DFT results

## electron-induced heterolytic cleavage CoCl(CO) → Co(CO)⁺ + Cl⁻ in the gas phase
CCSD(T)//ωB97X-D3(BJ) results
remark: not checked against measurements
thermochemical threshold Eth(0 K): 8.06 eV

## gas-phase dissociative electron attachment e⁻ + SnMe3(dmp) → SnMe3 + dmp⁻, dmp: 3-dimethylaminopropyl
r2SCAN-D4//ωB97X-D3(BJ) results
remark: not checked against measurements
thermochemical threshold Eth(0 K): 2.73 eV

## gas-phase negative ion formation via e⁻ + VOCl2 → VCl2 + O⁻
ωB97M-V//ωB97X-D3(BJ) results
remark: not checked against measurements; unsure, as CCSD(T) disagrees
thermochemical threshold Eth(0 K): 4.00 eV

## the gas-phase dissociative electron attachment e⁻ + SiHClBr → SiHCl + Br⁻
PBE0-D3(BJ)//ωB97X-D3(BJ) results
remark: not checked against measurements
thermochemical threshold Eth(0 K): -0.40 eV

## the gas-phase ion-pair formation e⁻ + ZnH(SiH3) → ZnH⁺ + SiH3⁻ + e⁻
PBE0-D3(BJ)//ωB97X-D3(BJ) results
remark: not checked against measurements
thermochemical threshold Eth(0 K): 9.46 eV

## Se(CF3)⁻ + H dissociation channel of electron attachment to an isolated SeH(CF3) molecule
CCSD(T)//ωB97X-D3(BJ) results
remark: not checked against measurements
thermochemical threshold Eth(0 K): 0.34 eV

## the gas-phase dissociative ionization e⁻ + SiMeI2 → SiMeI⁺ + I + 2 e⁻
ωB97M-V//ωB97X-D3(BJ) results
remark: not checked against measurements
thermochemical threshold Eth(0 K): 10.06 eV

## electron-induced heterolytic cleavage TaCl2Br3 → TaClBr3⁺ + Cl⁻ in the gas phase
ωB97M-V//ωB97X-D3(BJ) results
remark: not checked against measurements
thermochemical threshold Eth(0 K): 6.95 eV

## the gas-phase dissociative ionization e⁻ + GeFBr2 → GeBr2 + F⁺ + 2 e⁻
ωB97M-V//ωB97X-D3(BJ) results
remark: not checked against measurements
thermochemical threshold Eth(0 K): 20.66 eV

## the gas-phase dissociative electron attachment e⁻ + HtBu-amd → CH3C(NH)NC(CH3)3 + tBu⁻, parent molecule: N,N'-di-tert-butylacetamidine
r2SCAN-D4//ωB97X-D3(BJ) results
remark: not checked against measurements
thermochemical threshold Eth(0 K): 3.10 eV

## gas-phase dissociative ionization e⁻ + SnH2(NHMe2) → SnH2⁺ (as loosely held pieces) + HNMe2 + 2 e⁻
ωB97M-V//ωB97X-D3(BJ) results
remark: not checked against measurements
thermochemical threshold Eth(0 K): 8.74 eV

## PbH⁻ + H dissociation channel of electron attachment to an isolated PbH2 molecule
CCSD(T)//ωB97X-D3(BJ) results
remark: not checked against measurements
thermochemical threshold Eth(0 K): 1.28 eV

## the gas-phase dissociative electron attachment e⁻ + Si(vinyl) → Si + C2H3⁻
PBE0-D3(BJ)//ωB97X-D3(BJ) results
remark: not checked against measurements
thermochemical threshold Eth(0 K): 2.94 eV

## gas-phase dissociative ionization e⁻ + FeCp(OH) → Fe(OH)⁺ + Cp + 2 e⁻
r2SCAN-D4//ωB97X-D3(BJ) results
remark: not checked against measurements
thermochemical threshold Eth(0 K): 11.24 eV

## gas-phase dissociative electron attachment e⁻ + CF3C≡CF → CF3CC + F⁻, parent molecule: tetrafluoropropyne
B2GP-PLYP-D3(BJ)//ωB97X-D3(BJ) results
remark: not checked against measurements
thermochemical threshold Eth(0 K): 2.35 eV

## gas-phase dissociative ionization e⁻ + BCl3(PMe3) → BCl2(PMe3)⁺ + Cl + 2 e⁻
ωB97M-V//ωB97X-D3(BJ) results
remark: not checked against measurements
thermochemical threshold Eth(0 K): 10.03 eV

## gas-phase dissociative electron attachment e⁻ + In(acac) → In + acac⁻, acac: acetylacetonato
B2GP-PLYP-D3(BJ)//ωB97X-D3(BJ) results
remark: not checked against measurements
thermochemical threshold Eth(0 K): 1.23 eV

## gas-phase DEA pathway from Sn(SH)3 to the fragment anion SH⁻ and its neutral counterpart Sn(SH)2
B2GP-PLYP-D3(BJ)//ωB97X-D3(BJ) results
remark: not checked against measurements
thermochemical threshold Eth(0 K): -0.99 eV

## gas-phase negative ion formation via e⁻ + BiOF → BiO + F⁻
ωB97M-V//ωB97X-D3(BJ) results
remark: not checked against measurements
thermochemical threshold Eth(0 K): 0.57 eV

## gas-phase ion-pair process e⁻ + Sn(OH)2 → Sn(OH)⁺ + OH⁻ + e⁻
ωB97M-V//ωB97X-D3(BJ) results
remark: not checked against measurements
thermochemical threshold Eth(0 K): 9.06 eV

## gas-phase ion-pair formation e⁻ + CH2OMe → CH3OCH⁺ + H⁻ + e⁻, parent molecule: methoxymethyl radical
r2SCAN-D4//ωB97X-D3(BJ) results
remark: not checked against measurements
thermochemical threshold Eth(0 K): 11.00 eV

## gas-phase dissociative ionization e⁻ + GaMe2(Me-amd) → GaMe2⁺ + Me-amd + 2 e⁻, Me-amd: N,N'-dimethylacetamidinato
B2GP-PLYP-D3(BJ)//ωB97X-D3(BJ) results
remark: not checked against measurements
thermochemical threshold Eth(0 K): 10.23 eV

## electron-induced heterolytic cleavage SnOF2 → SnOF⁺ + F⁻ in the gas phase
ωB97M-V//ωB97X-D3(BJ) results
remark: not checked against measurements; a ground state's spin is unsure
thermochemical threshold Eth(0 K): 10.48 eV

## gas-phase dissociative electron attachment e⁻ + pyrazine → C4H3N2⁻ (SMILES [c]1cnccn1) + H
r2SCAN-D4//ωB97X-D3(BJ) results
remark: not checked against measurements
thermochemical threshold Eth(0 K): 3.39 eV

## dissociative ionization of gas-phase RhHCl by electron impact to give RhCl⁺ + H + 2e⁻
CCSD(T)//ωB97X-D3(BJ) results
remark: not checked against measurements
thermochemical threshold Eth(0 K): 11.55 eV

## gas-phase dissociative ionization e⁻ + Hf(NMe2)2(OEt) → Hf(NMe2)2 + OEt⁺ (rearranged) + 2 e⁻
B2GP-PLYP-D3(BJ)//ωB97X-D3(BJ) results
remark: not checked against measurements
thermochemical threshold Eth(0 K): 11.29 eV

## gas-phase electron-impact dissociative ionization e + Hf(GeH3)Cl3 → HfCl3⁺ + GeH3 + 2e
ωB97M-V//ωB97X-D3(BJ) results
remark: not checked against measurements
thermochemical threshold Eth(0 K): 10.40 eV

## gas-phase dissociative ionization e⁻ + Te(SiMe3)Cl → TeCl + SiMe3⁺ + 2 e⁻
PBE0-D3(BJ)//ωB97X-D3(BJ) results
remark: not checked against measurements
thermochemical threshold Eth(0 K): 9.07 eV

## gas-phase dissociative ionization e⁻ + Sc(SiMe3)Cl2 → ScCl2⁺ + SiMe3 + 2 e⁻
B2GP-PLYP-D3(BJ)//ωB97X-D3(BJ) results
remark: not checked against measurements
thermochemical threshold Eth(0 K): 9.45 eV

## gas-phase electron-impact dissociative ionization SnCl2(OH) + e⁻ → Cl⁺ + SnCl(OH) + 2e⁻
B2GP-PLYP-D3(BJ)//ωB97X-D3(BJ) results
remark: not checked against measurements
thermochemical threshold Eth(0 K): 14.55 eV

## gas-phase dissociative ionization e⁻ + Ir(acac) → Ir⁺ + acac + 2 e⁻, acac: acetylacetonato
B2GP-PLYP-D3(BJ)//ωB97X-D3(BJ) results
remark: not checked against measurements; includes a large, rough spin-orbit shift; a ground state's spin is unsure
thermochemical threshold Eth(0 K): 12.18 eV

## dissociative ionization of gas-phase ZrH3Cl by electron impact to give ZrH3⁺ + Cl + 2e⁻
CCSD(T)//ωB97X-D3(BJ) results
remark: not checked against measurements
thermochemical threshold Eth(0 K): 12.72 eV